{"compound": "P substituting for Si at the (114)[1-10] symmetric tilt grain boundary in C11b WSi2", "system": "substituting for Si 0.2 Å from the boundary plane, one solute atom per 0.82 nm²", "method": "r²SCAN", "remark": "not checked against measurements", "energy change on moving the solute from a substitutional site in bulk WSi2 to the segregation site [eV]": -0.48}